According to r²SCAN+rVV10, LiCl2 in P-1 has an average Bader charge of Li of 0.91 e and an average Bader charge of Cl of -0.45 e.
According to r²SCAN+rVV10, HgI$_{2}$Br$_{8}$ in C2/m has an average Bader charge of Hg of 0.67 e, an average Bader charge of I of 0.35 e and an average Bader charge of Br of -0.17 e.
At the r²SCAN+rVV10 level, K3NaAg2As2 in Pm shows an average Bader charge of K of 0.74 e, an average Bader charge of Na of 0.81 e, an average Bader charge of Ag of -0.26 e and an average Bader charge of As of -1.25 e.
According to r²SCAN+rVV10, CsRb2GaAs2 in Ibam has an average Bader charge of Cs of 0.65 e, an average Bader charge of Rb of 0.73 e, an average Bader charge of Ga of 0.57 e and an average Bader charge of As of -1.34 e.
According to r²SCAN, TaRhSr$_{2}$O$_{6}$ in I4/m has an average Bader charge of Sr of 1.64 e, an average Bader charge of Rh of 1.45 e, an average Bader charge of Ta of 2.94 e and an average Bader charge of O of -1.28 e.
According to r²SCAN, Ca$_{8}$Sb$_{4}$H$_{2}$O in I4/mmm has an average Bader charge of Ca of 1.42 e, an average Bader charge of Sb of -2.05 e, an average Bader charge of O of -1.55 e and an average Bader charge of H of -0.80 e.
According to r²SCAN, SnNb$_{6}$Ti$_{2}$ in C2/m has an average Bader charge of Ti of 0.93 e, an average Bader charge of Nb of -0.14 e and an average Bader charge of Sn of -1.05 e.
At the r²SCAN level, Fe7Co in Im-3m shows an average Bader charge of Fe of 0.04 e and an average Bader charge of Co of -0.26 e.
At the r²SCAN+rVV10 level, VRa$_{4}$N$_{4}$ in P-1 shows an average Bader charge of Ra of 1.22 e, an average Bader charge of V of 1.85 e and an average Bader charge of N of -1.68 e.
According to r²SCAN, BaZrSi2O7 in P21/c has an average Bader charge of Ba of 1.66 e, an average Bader charge of Zr of 2.78 e, an average Bader charge of Si of 3.32 e and an average Bader charge of O of -1.58 e.
According to r²SCAN, GaZnHf in C2/m has an average Bader charge of Hf of 1.36 e, an average Bader charge of Zn of -0.52 e and an average Bader charge of Ga of -0.84 e.
At the r²SCAN level, Pt$_{5}$PdV$_{4}$ in P4/mmm shows an average Bader charge of V of 1.15 e, an average Bader charge of Pd of 0.03 e and an average Bader charge of Pt of -0.93 e.